Within HSE06 (relaxed in HSE06), one N atom replacing one O atom in amorphous Ga-Zn oxide (Ga:Zn atomic ratio 1:1) (at an O position whose bonds measured 1.85 and 1.89 Å to Ga and 1.97 Å to Zn before the defect was introduced) (remark: a learned potential made the glass; not checked against measurements, and a related check on crystals missed; one site in one model; includes a lasting rearrangement of the glass) is found to have a trap depth E_c − E_t (-1/0) of 1.64 eV, a trap level E_t − E_v (-1/+1) of 1.18 eV and a trap level E_t − E_v (-1/0) of 1.23 eV.
Within HSE06 hybrid DFT, O_i near the a-La2O3/a-SiO2 interface (on the amorphous SiO2 side of interface 2 at 4.8 Å, 1 O + 1 Si neighbours in the 0 state and 2 Si in the -2 state) (remark: one site in one model; includes a wider rearrangement of the stack; the defect moves or rebonds away from this site; not converged with the cell's size; its depth differs with its charge; this method missed its lab check) is found to have a defect level (0/-2) above E_V of a-La2O3 of 0.65 eV, an E_C − E_t (0/-2, a-La2O3) of 4.07 eV, a defect level (0/-2) above E_V of a-SiO2 of 2.86 eV and an E_C − E_t (0/-2, a-SiO2) of 4.61 eV.
Within DFT (PBEsol), antipolar orthorhombic (Pbca) ZrO2 with N on 3.12% of the anion sites and compensating vacancies on 1.56% of the O sites (clamped to the polar phase's (111) plane at +2% biaxial strain, in its own lowest orientation, Zr32O61N2 cell) (remark: not checked against measurements) is found to have an energy referenced to the polar Pca21 film of -2.2 meV per formula unit.
a Se vacancy with added Cl near the interface of amorphous HfO2 on monolayer WSe2 (at a depth of 1.6 Å in single-layer WSe2 from interface 1) was studied in r²SCAN+rVV10 (remark: one site in one model; a metastable level in HSE06; its depth differs with its charge; the same calculation in HSE06 missed its lab check), where its defect level (0/-1) above the valence band edge of monolayer WSe2 equals 0.47 eV.
Cd on Ga's site next to interstitial H in wurtzite GaN in P63mc (in its lowest form at each charge) was studied in r2SCAN meta-GGA (remark: not checked against measurements), where its relaxation volume in charge state 0 equals 11.2 Å^3, its biaxial strain coefficient of the formation energy, (001) plane, tensile strain positive, charge state q = 0 equals -197 meV/%, its rate of change of the formation energy with uniaxial-stress tensile strain along [100], q = 0, lowest value over orientations equals -92 meV/% and its strain sensitivity of the defect formation energy under [100] uniaxial tensile stress, signed maximum over orientations (q = 0) equals -54 meV/%.
Within r2SCAN meta-GGA, zirconium interstitial in amorphous Ti42Si8N50 (relaxed from the largest voids, site-averaged) (remark: a learned potential made the glass) is found to have a Zr Bader charge in the transition state for the lowest-barrier migration hop of 1.99 e, a Bader volume of Zr at the transition state of the easiest hop of 12.8 Å^3, a magnetic moment on Zr at the transition state for the lowest-energy-barrier hop of 0 μB and a minimum Zr–neighbour separation at the saddle point of the most facile hop of 2.06 Å.
the transition state in the aqueous cleavage of the W-O bond of WO2(OH)-OWO2OH (a cluster model of WO3) by acid hydrolysis with H3O⁺ (3 further explicit waters, etchant at 1 mol/L, hydrolysis; at this point: W-O breaks) was studied in B3LYP-D4/C-PCM, where its magnitude of the imaginary vibrational frequency equals 62 1/cm.
A Ga atom (bonded to 3 N at 1.96 to 2.00 Å; 1.9 Å from the defect's centre; 0.9 Å into the Al0.25Ga0.75N from the interface at the N face (000-1) of GaN) at an N vacancy (charge 0; spin moment 1 μB; 1.6 Å into the Al0.25Ga0.75N from the interface at the N face (000-1) of GaN) in a stack of epitaxial Al0.25Ga0.75N on GaN(0001) with no misfit strain relaxation was studied in HSE06 hybrid DFT (remark: one small model of the interface; the alloy is an ordered stand-in), where its ground-state intrinsic atomic orbital charge q_IAO of Ga equals 0.60 e.
An O atom (bonded to 1 In and 3 Zn; to 2 In and 2 Zn without the defect; 3.12 Å from the defect) at an O vacancy holding one H (charge -1; as H on metal; the missing O was bonded to 4 In; nearest metals In at 2.0 Å, In at 2.4 Å, Zn at 2.6 Å, In at 2.8 Å and In at 2.8 Å) in amorphous In-Ga-Zn oxide (In:Ga:Zn = 10:1:1) was studied in r2SCAN meta-GGA (remark: such values missed their lab check; a learned potential made the glass; it may ionize in a larger cell; metals trap two of the electrons, and in HSE06 such forms are almost never as stable as charge +1; includes a lasting rearrangement of the glass), where its NQCC C_Q for ¹⁷O equals -0.78 MHz and its electric field gradient asymmetry parameter equals 0.68.
Within LAK with a full core hole on r²SCAN geometries, an O atom (neighbours Ga at 1.82 Å (which has 4 O), Ga at 1.95 Å (5 O), Zn at 1.98 Å (4 O)) in gallium zinc oxide (amorphous, 2 Ga per 1 Zn) (sample 4, generated by quenching, no defect introduced, smeared by 1 eV, energy axis anchored to the peak position measured for ZnO) (remark: such values missed their lab check; a learned potential made the glass) is found to have an O K-edge XANES onset energy at σ = 0.25 Mb of 532.06 eV, an E_centroid (O K-edge XAS, 528–548 eV) of 538.75 eV, an energy of the 1st of 2 peaks in the oxygen K-edge X-ray absorption spectrum of 533.9 eV and an O K-edge photoabsorption peak location (no. 2 of 2) of 541.3 eV.
The reaction Si-C + HCl → Si-Cl + H-C of one molecule with one Si-C bond in amorphous SiOCN (hydrogen content 11 at.%, cell composition Si40O40N18C10H14) (one site picked for a low-lying TS, d(Si–C) = 1.98 Å, attacked Si bound to 3 O + 1 C, leaving C to 2 H + 2 Si, ∠Si–C–X = 101°, 102°, 140°) was studied in r²SCAN on r²SCAN+rVV10 geometries (remark: barely checked against measurements; the glass is a bond-switching model; probably about 0.2 eV too low, to judge by coupled cluster on molecules; a higher saddle may lie on the way), where its ΔE‡ relative to the molecule's lowest minimum beside the bond equals 0.55 eV.
Within DFT (PBEsol), wurtzite AlN with Ca on 25% of the cation sites and Sn on 25% of the cation sites (stress-free, one quasi-random Al24Ca12Sn12N48 cell) (remark: not checked against measurements) is found to have a unit-cell parameter a of 3.374 Å and a c of 5.320 Å.